{"formula": "•As≡Ga3 center near the interface of HfO2 on GaAs(110)", "case": "1.2 Å into the GaAs from interface 2, the lower (110) face of GaAs against HfO2, total charge 0, reaction: As• + HF → As-F + H", "xc": "DFT-r2SCAN", "remark": "one path at one site in one model; the dangling bond's spin starts on another atom; the released atom ends up bonded, not free; an end point may not be fully relaxed; more than one step, with one saddle converged; the path dips below its start; the reactants have a lower arrangement; only H's modes are counted; not checked against measurements", "ZPE correction to the forward barrier (H) [eV]": -0.170, "zero-point energy of the transition state minus that of the reactant state, with deuterium [eV]": -0.121, "zero-point vibrational energy correction to the reverse activation barrier, ordinary hydrogen (¹H) [eV]": -0.089, "zero-point energy correction to the reverse barrier for deuterium [eV]": -0.063, "ΔZPE of reaction for H [eV]": -0.082, "difference in zero-point energy between products and reactants, with deuterium [eV]": -0.058}
{"formula": "amorphous indium gallium oxide with an atomic In:Ga ratio of 3:1", "case": "O atom (neighbours In at 2.07 Å (which has 6 O), In at 2.14 Å (6 O), In at 2.15 Å (5 O), In at 2.61 Å (7 O); 2.58 Å from the defect) at interstitial H (charge -1; as H on metal; nearest metals In at 1.9 Å, In at 1.9 Å, In at 2.4 Å, In at 3.1 Å and In at 3.2 Å)", "xc": "r2SCAN ΔSCF", "remark": "not checked against measurements; a learned potential made the glass; usually not the lowest form at this charge; without the cell's charged background, about 0.2 eV higher per unit of positive charge", "XPS chemical shift ΔE_b of the O 1s level relative to its mean in the defect-free film [eV]": -0.68}
{"formula": "oxidation of SiF3-H at its Si-H bond by NH3-containing aqueous H2O2", "case": "3 extra waters included explicitly, relative to the preassociated etchant at 1 M, multistep oxidation path", "xc": "ωB97M-V/SMD//B3LYP-D4", "remark": "this method missed its lab check; no saddle was found, so a constrained structure stands in for it", "E_el(TS1) − E_el(separated reactants) for Si–O bond formation with H transfer [kJ/mol]": -15.0}
{"formula": "Pca2₁ Hf0.75Zr0.25O2 with 3.12% Ba on cation sites, compensated by vacancies on 1.56% of O sites", "case": "stress-free boundary conditions, one quasirandom Hf23Zr8BaO63 simulation cell, whole-cell polarization switching that swaps polar and spacer layers", "xc": "DFT-r2SCAN", "remark": "not checked against measurements", "energy difference between the reversed and initial states at fixed dopant positions [meV per formula unit]": 25.7, "spontaneous polarization P_s (half the switched charge along c) [μC/cm2]": 46.8}